Within GGA-PBEsol, RbKLiTiOF5 in Imm2 is found to have a static ε_r of 11.7.

Within r2SCAN meta-GGA, rhombohedral LuCdPO in R-3m, #166 (remark: doubtful) is found to have a static ε_r of 19.3.

Within r2SCAN meta-GGA, monoclinic KNa2Au3C6 in C2/m, #12 is found to have a static ε_r of 8.4.

Experimentally, SiO2 (amorphous, fused silica) has a static permittivity of 4 (DC). monoclinic SiO2 in C2/m, #12 was studied in GGA-PBEsol, where its static ε_r equals 9.4.

CsKNa2Te2 in P4mm was studied in GGA-PBEsol, where its static ε_r equals 9.6.

Sr3Be3Sb2AsH3 in R3 was studied in r2SCAN meta-GGA, where its static ε_r equals 13.3.

TlSbTeO6 in P312 was studied in GGA-PBEsol, where its static ε_r equals 11.2.

Within r2SCAN meta-GGA, RbLiTeBr6 in P312 is found to have a static ε_r of 8.8.

monoclinic CsRbH4N2 in Pm, #6 ((001)-plane biaxial strain: -3%) was studied in GGA-PBEsol, where its static ε_r equals 16.2.

Within GGA-PBEsol, cubic Ca3SiO5 in P-43m, #215 is found to have a static ε_r of 11.0.

cubic K2TiTeO6 in Fm-3m, #225 was studied in r²SCAN+D3(BJ), where its static ε_r equals 34.3.

Within r2SCAN meta-GGA, SnNb2O6 in C2/c (-3.6% uniaxial strain along [100], other dimensions held) is found to have a static ε_r of 54.7.

Ca2CdZnTe2Se2 in Pmm2 was studied in GGA-PBEsol (remark: doubtful), where its static ε_r equals 9.1.

Within GGA-PBEsol, monoclinic Rb4PdPtSe4 in C2/m, #12 (remark: doubtful) is found to have a static ε_r of 9.9.

MgSnF6 in Fm-3m was studied in GGA-PBEsol, where its static ε_r equals 4.7.

Within r²SCAN+D4, hexagonal Mg6Se5S in P-62m, #189 is found to have a static ε_r of 14.3.

Within GGA-PBEsol, delafossite AgAlO2 in R-3m, #166 (+3% shear, axes [0001] and [11-20]) is found to have a static ε_r of 10.8.

tetragonal Rb2KTcO4 in I-4, #82 (under 7.5 GPa pressure) was studied in r2SCAN meta-GGA, where its static ε_r equals 6.5.

Within r2SCAN meta-GGA, rhombohedral Rb2SnCl6 in R-3, #148 is found to have a static ε_r of 6.4.

Within GGA-PBEsol, monoclinic InScGaY2N5 in Cm, #8 is found to have a static ε_r of 12.7.

Within DFT-LDA, CaSnSeO6 in P312 is found to have a static ε_r of 10.3.

Within GGA-PBEsol, triclinic Mg4Cd2TeSe5 in P1, #1 (ε_[001] = +2%, uniaxial) is found to have a static ε_r of 8.5.

Within r2SCAN meta-GGA, tetragonal LaVO4 (under 1.5 GPa pressure) is found to have a static ε_r of 11.6.

Within r2SCAN meta-GGA, Rb4Pd2Se3S in Cm is found to have a static ε_r of 8.9.